Calculations on LiSmS2 (space group R-3m, rhombohedral) (+1.12% shear strain between [0001] and [11-20]) with PBEsol yield a density of states N(E) averaged over approximately EF ± 0.2 eV of 2.211 states/eV per atom, a mean Fermi velocity ⟨vF⟩ of 0.549 10⁵ m/s, a spin polarization near the Fermi level of 100 %, a maximum site-projected spin moment of 5.214 μ_B, a total energy per atom referenced to zero strain of 0.166 meV atom⁻¹ and a shear stress τ of 0.235 GPa.

Calculations on MoV2C2 (space group R-3m, rhombohedral) with OFR2 yield a density of states N(E) averaged over approximately EF ± 0.2 eV of 0.747 states/eV per atom.